Simulation summary

trigonal Zn2HgMgO4 [P3m1, no. 156] was studied in PBE, where its elastic constant C44 equals 22.31 GPa, its Poisson's ratio (Hill average) equals 0.376, its longitudinal speed of sound in a polycrystal equals 4.796 km/s, its transverse speed of sound in a polycrystal equals 2.135 km/s and its elastic Debye temperature equals 300.3 K.
Within PET-MAD-S 1.6 (machine-learned potential), rhombohedral zinc germanium nitride [R3m, no. 160] is found to have an elastic constant C44 of 78.64 GPa.